| crystal | symmetry | method | result |
|---|---|---|---|
| Eu₄KF₁₀ | I4/m | DFT-r2SCAN | electric field gradient Vzz at K 0.03 ×10²¹ V/m²; electric field gradient Vzz at Eu 3.74 ×10²¹ V/m²; EFG asymmetry (Eu) 0.76; abs(CQ) for Eu 81.6 MHz; highest NQR transition frequency for Eu 22.5 MHz |
| Pu₃TeCl₇ | P3m1 | r²SCAN+rVV10 | net spin moment 1.36 μ_B/atom |